Task: estimate the HSE result for the (110) surface of Sr3In4Ge2 [C2/m] (12.9 Å film) (remark: doubtful: it includes the strain energy of another functional's geometry).
Answer: surface energy 0.67 J/m²

Task: estimate the SevenNet-l3i5 (machine-learned potential) result for Ag incorporated on the Pt sublattice (14-fold site) in Pt3NiAl4 [P4/mmm] (sublattice concentration 1/12) (remark: doubtful: it relaxed to a cell whose proportions differ from the given one's by over 8%).
Answer: substitution energy 1.81 eV

Task: estimate the r2SCAN+rVV10 result for Pb incorporated on the Al sublattice (site 2 of 3) in Ga5Al3As8 [R3m] (sublattice concentration 1/9) (remark: doubtful).
Answer: net spin moment of the cell 0.266 μB and largest spin moment on one atom 0.030 μB

Task: estimate the SevenNet-l3i5 (machine-learned potential) result for the (10-10) facet of HfZr2Co3 [P-3m1] (3.8 Å thick film).
Answer: surface energy 1.61 J/m²

Task: estimate the BLYP result for RhGa4 [P-421c].
Answer: density of states within about 0.2 eV of the Fermi level 0.292 states/eV per atom

Q: What does LDA give for the (1 0 0) facet of Fe2ZnAl [I-4m2] (7.2 Å thick film)?
A: The magnetic moment is 1.10 μB per atom.

Task: estimate the HISS result for the (11-20) facet of Cd2Hg2SSe3 [P3m1] (10.7 Å thick film).
Answer: electron affinity 4.36 eV

Q: What does r2SCAN+D3(BJ) give for Nb4AgSnC2 [P-6m2]?
A: The formation energy is -0.40 eV per atom.